Q: What does r²SCAN give for the point defect Hf_Y in Al3Cu2Y (space group P6/mmm) (site fraction 1/6)?
A: The a-axis lattice constant is 5.296 angstrom, the length of lattice vector c is 4.004 angstrom, the average nearest-neighbor distance at the 18-coordinate dopant site is 3.176 angstrom and the ΔV_atom/V_atom is -1.315 %.